Calculated properties

pyrochlore Y2Ge2O7 was studied in r2SCAN+U, where its net magnetic moment μ equals 0.00 μB per atom.

The (110) facet of MgSnSb2 (space group I-42d, tetragonal) was studied in r2SCAN+rVV10, where its surface energy per unit area equals 0.61 J/m².